Simulation summary

Task: estimate the r2SCAN+rVV10 result for 2H-MoTe2.
Answer: mh* (ab plane) 1.2 m_e and hole effective mass along the c axis 1.9 m_e

Q: What does r²SCAN give for NaAg2AsO4 [I-42m]?
A: The mh* (ab plane) is 3.8 m_e and the hole effective mass along the c axis is 25 m_e.

Task: estimate the r²SCAN result for Ag2Cr2PS6 [C2/m].
Answer: hole effective mass along the b axis 0.78 m_e, hole effective mass along the a axis 1.4 m_e and hole effective mass along the c axis 41 m_e

Q: What does r²SCAN give for AgBiO6Sr3 [R-3c]?
A: The mh* (ab plane) is 8.4 m_e and the hole effective mass along the c axis is 3.1 m_e.

Task: estimate the r2SCAN+rVV10 result for C10H11F3O2S [P2_1].
Answer: hole effective mass along the b axis 2.5 m_e, hole effective mass along the c axis 3.2 m_e and effective mass of holes normal to the (100) plane 28 m_e

Q: What does r2SCAN+rVV10 give for C2H6N8O5 [P-1]?
A: The mh* (24° from b*) is 18 m_e, the effective mass of holes at an angle of 8° to [111] is 32 m_e and the effective mass of holes at an angle of 21° to [10−1] is 46 m_e.

Q: What does r²SCAN give for Sr3MgPdO6 [R-3c]?
A: The mh* (ab plane) is 3.6 m_e and the hole effective mass along the c axis is 2.4 m_e.

Q: What does r2SCAN+rVV10 give for GaLi2Se4Tl [I-4]?
A: The mh* (ab plane) is 1.0 m_e and the hole effective mass along the c axis is 0.94 m_e.

Task: estimate the r2SCAN+rVV10 result for Cl6NaYZn [P-31c].
Answer: mh* (ab plane) 15 m_e and hole effective mass along the c axis 3.0 m_e

Q: What does r2SCAN+rVV10 give for Ba2Sr3CaTe6 [C2/m]?
A: The mh* (6° from a*) is 0.65 m_e, the hole effective mass along the b axis is 0.68 m_e and the effective hole mass along a direction tilted 6° from the c axis is 0.70 m_e.

Task: estimate the r2SCAN+rVV10 result for CsYGeS4 [P21/m].
Answer: hole effective mass along the b axis 0.42 m_e and hole effective mass along the a axis 7.7 m_e

Task: estimate the r2SCAN+rVV10 result for BaFScTe2 [P4/mmm].
Answer: mh* (ab plane) 0.52 m_e and hole effective mass along the c axis 0.20 m_e